Simulation summary

Task: estimate the r²SCAN result for vacancy-assisted Pd migration in tungsten carbide W2C (No. 162) (replacing tungsten, with a tungsten-site vacancy as its partner) (remark: not checked against measurements; activation energies built on it missed their lab check).
Answer: energy barrier for migration parallel to [001] 3.03 eV, upper bound on the barrier to 3D long-range migration, E_m 3.20 eV and peak energy of the highest impurity–vacancy exchange step, measured from the most strongly bound impurity–vacancy pair 1.32 eV

Task: estimate the r²SCAN result for SiC (F-43m) (in shear on (110) along [1-10], other stresses relaxed).
Answer: normal strain ε_n across the shear plane at γ = 42% -7.6 %, normal strain ε_n across the shear plane at γ = 45.5% -8.4 %, normal strain ε_n across the shear plane at γ = 49% -9.2 %, normal strain ε_n across the shear plane at γ = 52.5% -9.8 % and normal strain ε_n across the shear plane at γ = 56% -10.0 %

Q: What does harmonic transition-state theory on optB88-vdW//rev-vdW-DF2 give for the reaction Ti(N(CH3)2)2Cl2* → Ti(N(CH3)2)2Cl* + Cl* on Si-terminated C54-TiSi2(111) precovered with 8.8 Cl per nm² (surface cell area 1.36 nm²) (remark: the same calculation in rev-vdW-DF2 missed its lab check on clean surfaces' barriers; the surface itself rearranges; the layer rearranges into a lower form than its reference; the barrier may be too high, as the path starts above the reactants' lowest state; the saddle has no imaginary mode on a rigid slab; counts from the reactant's rearranged layer; the top may be too high, as its layer is in a higher form than the reactant's; the search may have missed a lower arrangement of the layer; may include a further rebuilding of the surface; may be too fast, as any rise to the separated fragments isn't counted)?
A: The log10(k_1/s⁻¹), forward step, T = 200 °C is -9.2, the log10(k_1/s⁻¹), forward step, T = 300 °C is -5.8 and the log10(k_1/s⁻¹), forward step, T = 400 °C is -3.3.

Task: estimate the PBEsol on HSE06 geometries result for Fe(La) in hexagonal La2O3 (charge 0, spin 5/2, about C3v symmetry, nucleus: O with 5 La at 2.41 to 2.82 Å, 3.53 Å from the atom with the most spin, mean of 3 alike).
Answer: ¹⁷O A_iso -0.16 MHz, ¹⁷O anisotropic HFCC A_aniso (A∥ = A_iso + 2A_aniso) -0.32 MHz, electric quadrupole interaction constant eQV_zz/h of O-17 1.32 MHz and net spin within the atom's Voronoi cell 0.005 electrons

Q: What does r²SCAN give for an O atom (bonded to 2 In and 1 Zn; 2.71 Å from the defect) at an O vacancy holding one H (charge -1; as H on metal; the missing O was bonded to 2 In and 1 Ga; nearest metals Ga at 1.6 Å, In at 1.7 Å, In at 2.4 Å, Zn at 3.3 Å and Zn at 3.7 Å) in In-Ga-Zn oxide (amorphous, 5:1:6 metal atomic ratio) (remark: such values missed their lab check; a learned potential made the glass; it may ionize in a larger cell; metals trap two of the electrons, and in HSE06 such forms are almost never as stable as charge +1)?
A: The C_Q(¹⁷O) is 4.19 MHz and the EFG asymmetry parameter η is 0.47.

Q: What does HSE06 give for amorphous In2O3 with one O atom replaced by F (O site originally coordinated by three In atoms at 2.09, 2.10 and 2.17 Å) (remark: a learned potential made the glass; not checked against measurements; one site in one model)?
A: The Fermi level, counted upwards from the conduction band minimum, at which the ion takes two electrons and parts into a neutral O vacancy and a distant ion (charge +1) is 1.28 eV.

Q: What does r2SCAN+rVV10//rev-vdW-DF2 give for HCHO* on Cl-precovered Ir(111), 7.8 Cl nm⁻² (surface cell area 1.03 nm²) (remark: the same calculation in rev-vdW-DF2 missed its lab check on clean surfaces; the layer rearranges into a higher form than its reference, and a lower one may exist; an adsorbed state may be short-lived; the search may have missed a lower arrangement of the layer)?
A: The binding energy to the surface (negative if bound) is -0.55 eV and the change in adsorption energy relative to the clean surface (positive = weaker binding) is 0.79 eV.

Q: What does rev-vdW-DF2 give for HCHO* → HCO* + H* on Si-terminated ZrSi2(021) (c < a < b)?
A: The transition-state C–H bond length for the bond being broken is 1.63 Å, the imaginary frequency of the transition state (magnitude, rigid slab) is 1092 cm-1, the net charge on the adsorbate at the saddle point (Bader partitioning) is -1.43 e and the zero-point energy correction to the forward activation energy is -0.16 eV.

Q: What does LAK with a full core hole on r2SCAN geometries give for an O atom (neighbours Ga at 1.86 Å (which has 4 O), Ga at 1.91 Å (3 O), Zn at 1.99 Å (4 O); 2.02 Å from the defect) at an O vacancy (charge 0; the missing O was bonded to 1 Ga and 3 Zn; nearest metals Ga at 1.4 Å, Zn at 2.0 Å, Zn at 2.4 Å, Zn at 2.5 Å and Ga at 3.4 Å) in a-GaZnO (Ga:Zn = 1:2) (broadened by 1 eV, energy scale aligned to the experimental peak of ZnO) (remark: not checked against measurements; a learned potential made the glass; includes a lasting rearrangement of the glass)?
A: The O K-edge absorption cross section at the 1st of 2 peaks is 1.13 Mb and the σ_abs at O K-edge peak 2 of 2 is 0.33 Mb.

Q: What does HISS give for Ca on Al's site next to a vacancy of Al in wurtzite AlN (P63mc) (net spin 1 μB at charge -1 and 2 μB at charge -2, in a metastable form at charge -2) (remark: the pair isn't bound at some charges)?
A: The mass-weighted atomic displacement between the relaxed -1 and -2 charge states is 2.13 amu^½ Å and the maximum atomic displacement between charge states -1 and -2 is 0.23 Å.

Q: What does r2SCAN ΔSCF give for the nearest metal to an H on metal at an O vacancy holding one H (charge -1; with two electrons trapped on metals) in a-GaZnO (Ga:Zn = 1:5) (remark: not checked against measurements; a learned potential made the glass; without the cell's charged background, about 0.2 eV higher per unit of positive charge; some sites may ionize in a larger cell; most sites are probably less stable than at charge +1)?
A: The mean shift in Ga 2p core-electron binding energy (ΔCEBE) across 4 sites where the atom is gallium, measured from that element's average in the defect-free film is -0.06 eV, the minimum Ga 2p core-level binding-energy shift over 4 Ga sites (relative to the Ga mean in the defect-free film) is -0.36 eV and the ΔBE(Ga 2p) relative to the Ga mean in the defect-free film (max of 4 Ga sites) is 0.48 eV.

Task: estimate the rev-vdW-DF2//r2SCAN+rVV10 result for the reaction O-La(iPrCp)2* + O3 → O-La(iPrCp)(iPrCpO3)* (oxidant's insertion; following O-H* + La(iPrCp)3 → O-La(iPrCp)2* + iPrCpH; the grafted La is bonded to two O and two OH of the surface) on α-cristobalite SiO2(101) terminated by 4.9 non-geminal single silanol groups per nm² (1.63 nm² surface cell) (remark: not checked against measurements; other bonds change too; the reference surface relaxed to a lower form).
Answer: E(product) − E(separated reactants) -2.36 eV

Task: estimate the harmonic transition-state theory on optB88-vdW//rev-vdW-DF2 result for the reaction CHNH2* → NH2* + CH* on Al/Cu-terminated η2-CuAl(001) (axes b < c < a) (remark: the same calculation in rev-vdW-DF2 missed its lab check on barriers).
Answer: log10(k_1/s⁻¹), forward step, T = 200 °C 5.1, log10(k_1/s⁻¹), forward step, T = 300 °C 6.7, log10(k_1/s⁻¹), forward step, T = 400 °C 7.8 and common logarithm of the rate constant of the back reaction in s⁻¹ per site, at 300 °C and unit coverages -1.2

Q: What does TASK on r2SCAN geometries give for In-site-doped InP (F-43m) with 3.1×10²⁰ Y atoms per cm³ (1.56% of that sublattice) (periodically repeated neutral impurity, at the pure host's r2SCAN+rVV10 lattice constants, SOC not included) (remark: the same calculation in HSE06 missed its lab check)?
A: The theoretical doping-induced change in the separation of the host-like conduction and valence band edges is 0.053 eV.

Q: What does r2SCAN+rVV10 give for a gain peak (mostly the umbrella of CH3 bonded to Si) in the infrared difference spectrum (after less before, reacting groups only, field normal to the surface, 20 cm-1 line width) of the step S-H* + SiMe3(NMe2) → S-SiMe3* + HNMe2 on sphalerite-type ZnS(110) with a 2:1 mix of molecular and dissociated (SH + H) H2S, totaling one molecule per surface Zn (cell area 1.2 nm²) (remark: the product may have lower forms)?
A: The harmonic normal-mode frequency is 1267 cm-1.

Task: estimate the HISS result for Ir(Ga) in gallium arsenide GaAs (total magnetic moment 2 μB for q = 0 and 3 μB for q = -1) (remark: the spin is unsure; from an extrapolated curve; such barriers missed their lab check, and real ones can be far lower).
Answer: classical hole capture barrier at charge -1 from the configuration coordinate diagram 0.84 eV